[DFT (LDA)] HfTa₂O₄ [I4₁/amd] (remark: doubtful: it includes the strain energy of another functional's geometry): formation energy = -2.56 eV per atom
[DFT-PBEsol] AgCa₂GaTe₄ [I4̄2m]: formation energy = -0.73 eV per atom